Calculated properties

DFT (r2SCAN) predicts that EuHfN₂ (R-3m) has a density of 10.91 g/cm³, an energy above competing phases of -64 meV/atom, a cohesive energy of 6.29 eV/atom and a states at Fermi level of 0.56 per eV per atom. DFT (PBEsol) gives HfTi₅C₅ (C2/m) a density of 6.38 g/cm³, an energy above competing phases of 73 meV/atom and a states at Fermi level of 0.34 per eV per atom. DFT (r2SCAN) gives Ti₆AlSn (P-6m2) a density of 5.21 g/cm³, an energy above competing phases of 21 meV/atom, a cohesive energy of 4.67 eV/atom and a states at Fermi level of 0.67 per eV per atom. r²SCAN+rVV10 gives Ni₂CrTe₃ (P2₁/m) a density of 6.93 g/cm³, an energy above competing phases of 54 meV/atom, a cohesive energy of 3.75 eV/atom and a states at Fermi level of 0.42 per eV per atom. DFT (r2SCAN) gives Mn₃Pd₁₂Ga (P4mm) a density of 10.57 g/cm³, an energy above competing phases of 12 meV/atom, a cohesive energy of 4.24 eV/atom and a states at Fermi level of 0.80 per eV per atom. DFT (r2SCAN) predicts that K₂ZnO₂ (Ibam) has a density of 3.49 g/cm³, an energy above competing phases of -18 meV/atom and a cohesive energy of 3.25 eV/atom. As measured, K2ZnO2 (Ibam) has a density of 3.45 g/cm³ (single crystal, X-ray density). DFT (r2SCAN) predicts that stillwellite-type SrBPO₅ has a density of 3.75 g/cm³, an energy above competing phases of -25 meV/atom and a cohesive energy of 6.08 eV/atom. In experiments on it, the density is 3.699 g/cm³ (trigonal, X-ray density). r²SCAN+rVV10 gives α-SnSe (Pnma) a density of 6.04 g/cm³, an energy above competing phases of -91 meV/atom and a cohesive energy of 3.56 eV/atom. In experiments on it, the density is 6.18 g/cm³ (orthorhombic) and the cohesive energy is 619 kJ/mol (heats of formation). DFT (r2SCAN) predicts that InWO₄ (P-1) has a density of 8.41 g/cm³, an energy above competing phases of 45 meV/atom and a cohesive energy of 5.66 eV/atom. DFT (r2SCAN) predicts that rock-salt YP (Fm-3m) has a density of 4.34 g/cm³, a cohesive energy of 5.62 eV/atom and a states at Fermi level of 0.073 per eV per atom. In the lab, YP (Fm-3m) shows a density of 4.32 g/cm³ (X-ray) and a cohesive energy of 1051 kJ/mol (heats of formation). r²SCAN+rVV10 predicts that MgCd₂Te₃ (Cc) has a density of 5.12 g/cm³, an energy above competing phases of 2 meV/atom and a cohesive energy of 2.68 eV/atom. DFT (r2SCAN) predicts that Ru2Be2Ga (P4/mbm) has a density of 8.74 g/cm³, an energy above competing phases of -32 meV/atom, a cohesive energy of 5.05 eV/atom and a states at Fermi level of 0.19 per eV per atom. DFT (r2SCAN) predicts that SrPbLa₈Si₆O₂₆ (P3) has a density of 5.56 g/cm³, an energy above competing phases of -2 meV/atom and a cohesive energy of 6.74 eV/atom. DFT (r2SCAN) predicts that SrPtSb (P-6m2) has a density of 8.29 g/cm³, an energy above competing phases of 6 meV/atom, a cohesive energy of 4.42 eV/atom and a states at Fermi level of 0.46 per eV per atom. DFT (r2SCAN) predicts that diamond cubic Si (Fd-3m) has a density of 2.31 g/cm³, an energy above competing phases of 0 meV/atom and a cohesive energy of 4.67 eV/atom. Experiment gives it a density of 2328 kg/m³ (diamond, 298 K) and a cohesive energy of 456 kJ/mol (diamond). DFT (r2SCAN) gives Cu₂ZnSiSeS₃ (Cm) a density of 4.40 g/cm³, an energy above competing phases of 10 meV/atom and a cohesive energy of 3.78 eV/atom. DFT (r2SCAN) predicts that Sr₃Sn (Pm-3m) has a density of 4.15 g/cm³, a cohesive energy of 2.61 eV/atom and a states at Fermi level of 0.204 per eV per atom. DFT (r2SCAN) predicts that Nd₂Mn₄Ir₁₃ (R3m) has a density of 16.50 g/cm³, an energy above competing phases of 96 meV/atom and a states at Fermi level of 0.88 per eV per atom. DFT (r2SCAN) predicts that double perovskite Sr₂CdWO₆ (P2₁/c) has a density of 6.90 g/cm³, an energy above competing phases of -6 meV/atom and a cohesive energy of 5.60 eV/atom. DFT (r2SCAN) gives BaLaMgRuO6 (I-4) a density of 6.53 g/cm³, an energy above competing phases of 14 meV/atom and a cohesive energy of 5.76 eV/atom. r²SCAN+rVV10 predicts that Bi₂SbS₄Br (C2/m) has a density of 6.32 g/cm³, an energy above competing phases of 29 meV/atom and a cohesive energy of 3.17 eV/atom. DFT (r2SCAN) predicts that TmZr2Pd9 (P4/mmm) has a density of 11.19 g/cm³, an energy above competing phases of -2 meV/atom and a states at Fermi level of 0.11 per eV per atom. r²SCAN+U gives NiTiTeO₆ (P4₂nm) a density of 5.67 g/cm³ and an energy above competing phases of -28 meV/atom. DFT (r2SCAN) predicts that Ti₂SnO₆ (Pbcn) (spin-paired calculation) has a density of 5.33 g/cm³ and a cohesive energy of 6.12 eV/atom.